DFT results

compound  space group  case  functional  lowest Γ-point phonon frequency excluding acoustic modes (imaginary reported as negative) [1/cm]
Y2Se2Te  P-3m1  in the Y2S2Te lattice  MACE-MPA-0 (machine-learned potential)  78.55